| Crystal | Case | Theory | Remark | Average phonon-defect scattering rate at 2 THz due to force-constant changes only [ns⁻¹] | Average phonon-defect scattering rate at 3 THz due to force-constant changes only [ns⁻¹] | Average phonon-defect scattering rate at 4 THz due to force-constant changes only [ns⁻¹] | Average phonon-defect scattering rate at 6 THz due to force-constant changes only [ns⁻¹] | Average phonon-defect scattering rate at 8 THz due to force-constant changes only [ns⁻¹] | Average phonon-defect scattering rate at 12 THz due to force-constant changes only [ns⁻¹] |
|---|---|---|---|---|---|---|---|---|---|
| 3C-carborundum | Cr(C) defect, net charge +1, 3 unpaired e⁻, Cr relaxes off-site to a V-Cr_i-like complex, 1E20 defects/cc, no scattering by free electrons or holes | r²SCAN + T-matrix and Boltzmann transport | this method missed its lab check on dopants that give free carriers; the defect's scattering is probably a little low; leaves out scattering by the defect's spin or reorientation | 0.48 | 3.4 | 21 | 130 | 190 | 140 |